Compound & Case & Functional & Remark & Result \\
\hline
amorphous SiO2 with 4.1 OH per nm² & reaction O-[C4H12NSi]* + Ti(NMe2)4 → O-Ti(NMe2)3* + [C4H12NSi]NMe2 (Ti(NMe2)4 = tetrakis(dimethylamido)titanium) at a full inhibitor layer of bis(dimethylamino)dimethylsilane (bound by SiMe2(NMe2)2 + H* → SiC4H12N* + C2H7N; 2.1 per nm²), 1.45 nm² cell, gas at 10 Pa & transition-state theory on r²SCAN+rVV10 & not checked against measurements; an unconfirmed saddle; one patch of a glass that a learned potential made; the slab has a lower form; with estimated vibrations & log10 of the first-order pre-exponential factor for reaction of the adsorbed species in s⁻¹ at 250 °C 11.2; lg(k/s⁻¹) for the reaction starting from the adsorbed state, 250 °C -10.6 \\
hydroxylated m-ZrO$_2$($\bar{1}$11), bridging OH coverage 4.5 nm⁻² & reaction RuCp2 → Ru(C5H5)* + C5H5* (RuCp2 = bis(cyclopentadienyl)ruthenium), A = 1.33 nm², P = 10 Pa & transition-state theory on r²SCAN+rVV10 & this method missed its lab check on sticking probabilities; the saddle may be that of another motion; with estimated vibrations & log10 of the first-order pre-exponential factor for reaction of the adsorbed species in s⁻¹ at 250 °C 13.1; lg(k/s⁻¹) for the reaction starting from the adsorbed state, 250 °C -7.9 \\
bare W(110) & reaction Hf(NMe2)4 → Hf(NMe2)3* + NMe2* (Hf(NMe2)4 = tetrakis(dimethylamido)hafnium) at a full inhibitor layer of 1-hexyne (bound by BuCCH → C6H9* + ½ H2; 5.4 per nm²), 1.48 nm² cell, gas at 10 Pa & transition-state theory on r²SCAN+rVV10 & not checked against measurements; from a constrained structure, not a true saddle; with estimated vibrations & log10 of the first-order pre-exponential factor for reaction of the adsorbed species in s⁻¹ at 250 °C 8.2; lg(k/s⁻¹) for the reaction starting from the adsorbed state, 250 °C -51.9 \\
amorphous Al$_2$O$_3$ film surface with an areal OH density of 7.2/nm² & reaction [C2H5S]* + MoCl5 → Cl* + [C2H5S]MoCl4 at a full inhibitor layer of ethanethiol (bound by EtSH + OH* → C2H5S* + H2O; 4.5 per nm²), less one molecule per cell,, A = 1.11 nm², P = 10 Pa & transition-state theory on r²SCAN+rVV10 & not checked against measurements; from a constrained structure, not a true saddle; one patch of a glass that a learned potential made; the slab has a lower form; with estimated vibrations & log10 of the first-order pre-exponential factor for reaction of the adsorbed species in s⁻¹ at 400 °C 13.2; lg(k/s⁻¹) for the reaction starting from the adsorbed state, 400 °C 6.4 \\
amorphous HfO$_2$ film surface with an areal OH density of 6.7/nm² & reaction GeH4 → GeH3* + H*, A = 1.19 nm², P = 10 Pa & transition-state theory on r²SCAN+rVV10 & this method missed its lab check on sticking probabilities; one patch of a glass that a learned potential made; with estimated vibrations & log10 of the first-order pre-exponential factor for reaction of the adsorbed species in s⁻¹ at 250 °C 10.3; lg(k/s⁻¹) for the reaction starting from the adsorbed state, 250 °C -2.5 \\
bare copper(111) & reaction HfCp(NMe2)3 → Hf(C5H5)(NMe2)2* + NMe2* (HfCp(NMe2)3 = (cyclopentadienyl)tris(dimethylamido)hafnium) at a full inhibitor layer of CF3COOH (bound by CF3COOH → C2O2F3* + ½ H2; 6.1 per nm²), less one molecule per cell,, A = 1.48 nm², P = 10 Pa & transition-state theory on r²SCAN+rVV10 & not checked against measurements; a surface atom is drawn up, over an unknown barrier; from a constrained structure, not a true saddle; the adsorbed precursor is ionized, so this holds only at about one per cell; the inhibitors move aside, over an unknown barrier; with estimated vibrations & log10 of the first-order pre-exponential factor for reaction of the adsorbed species in s⁻¹ at 250 °C 9.8; lg(k/s⁻¹) for the reaction starting from the adsorbed state, 250 °C -4.6 \\
bare ruthenium(0001) & reaction Hf(OtBu)4 → Hf(OtBu)3* + OtBu* (Hf(OtBu)4 = tetrakis(tert-butoxo)hafnium) at a full inhibitor layer of butanethiol (bound by BuSH → C4H9S* + ½ H2; 5.7 per nm²), A = 1.57 nm², P = 10 Pa & transition-state theory on r²SCAN+rVV10 & not checked against measurements; a surface atom is drawn up, over an unknown barrier; from a constrained structure, not a true saddle; with estimated vibrations & log10 of the first-order pre-exponential factor for reaction of the adsorbed species in s⁻¹ at 250 °C 11.8; lg(k/s⁻¹) for the reaction starting from the adsorbed state, 250 °C -78.2 \\
β-Si$_3$N$_4$(0001) with 6.0 Si-H/nm² and 6.0 NH/nm² & reaction Si-H* + HfCl4 → Si-HfCl3* + HCl, A = 1.50 nm², P = 10 Pa & transition-state theory on r²SCAN+rVV10 & this method missed its lab check on sticking probabilities; with estimated vibrations & log10 of the first-order pre-exponential factor for reaction of the adsorbed species in s⁻¹ at 250 °C 11.4; lg(k/s⁻¹) for the reaction starting from the adsorbed state, 250 °C -11.1 \\
bare molybdenum(110) & reaction Ru(tmm)(CO)3 → C7H5O3Ru* + H* (by C-H scission; Ru(tmm)(CO)3 = tricarbonyl(trimethylenemethane)ruthenium) at a full inhibitor layer of butylphosphonic acid (bound by BuPO3H2 → PC4H10O3* + ½ H2; 5.9 per nm²), A = 1.54 nm², P = 10 Pa & transition-state theory on r²SCAN+rVV10 & not checked against measurements; from a constrained structure, not a true saddle; with estimated vibrations & log10 of the first-order pre-exponential factor for reaction of the adsorbed species in s⁻¹ at 250 °C 10.6; lg(k/s⁻¹) for the reaction starting from the adsorbed state, 250 °C -83.7 \\
amorphous Ta2O5 with 4.7 OH per nm² & reaction RuCp2 → Ru(C5H5)* + C5H5* (RuCp2 = bis(cyclopentadienyl)ruthenium), 1.27 nm² cell, gas at 10 Pa & transition-state theory on r²SCAN+rVV10 & this method missed its lab check on sticking probabilities; one patch of a glass that a learned potential made; the saddle may be that of another motion; the slab has a lower form; with estimated vibrations & log10 of the first-order pre-exponential factor for reaction of the adsorbed species in s⁻¹ at 250 °C 12.1; lg(k/s⁻¹) for the reaction starting from the adsorbed state, 250 °C -11.7 \\
amorphous InGaZnO$_4$ film surface with an areal OH density of 6.9/nm² & reaction Ru(tmm)(CO)3 → Ru(tmm)(CO)2* + CO (Ru(tmm)(CO)3 = tricarbonyl(trimethylenemethane)ruthenium) at a full inhibitor layer of (dimethylamino)trimethylsilane (bound by SiMe3(NMe2) + H* → SiC3H9* + C2H7N; 3.4 per nm²), A = 1.16 nm², P = 10 Pa & transition-state theory on r²SCAN+rVV10 & not checked against measurements; a structure isn't fully relaxed; from a constrained structure, not a true saddle; one patch of a glass that a learned potential made; the slab has a lower form; with estimated vibrations & log10 of the first-order pre-exponential factor for reaction of the adsorbed species in s⁻¹ at 250 °C 13.1; lg(k/s⁻¹) for the reaction starting from the adsorbed state, 250 °C -22.6 \\
bare TiN(100) surface & reaction Mo(NtBu)2(NMe2)2 → Mo(NtBu)2(NMe2)* + NMe2* (Mo(NtBu)2(NMe2)2 = bis(tert-butylimido)bis(dimethylamido)molybdenum) at a full inhibitor layer of butylphosphonic acid (bound by BuPO3H2 → PC4H10O3* + ½ H2; 5.6 per nm²), less one molecule per cell,, A = 1.78 nm², P = 10 Pa & transition-state theory on r²SCAN+rVV10 & not checked against measurements; from a constrained structure, not a true saddle; with estimated vibrations & log10 of the first-order pre-exponential factor for reaction of the adsorbed species in s⁻¹ at 250 °C 8.6; lg(k/s⁻¹) for the reaction starting from the adsorbed state, 250 °C -56.1 \\
Cu$_2$O(100) with 5.6×10¹⁴ cm⁻² bridging OH (copper native oxide model) & reaction Ru(PhEt)(Et-chd) → C16H21Ru* + H* (by C-H scission; Ru(PhEt)(Et-chd) = (1-ethyl-1,4-cyclohexadiene)(ethylbenzene)ruthenium), A = 1.43 nm², P = 10 Pa & transition-state theory on r²SCAN+rVV10 & this method missed its lab check on sticking probabilities; a lower path may exist; crowded by its periodic images; with estimated vibrations & log10 of the first-order pre-exponential factor for reaction of the adsorbed species in s⁻¹ at 250 °C 12.2; lg(k/s⁻¹) for the reaction starting from the adsorbed state, 250 °C -1.2 \\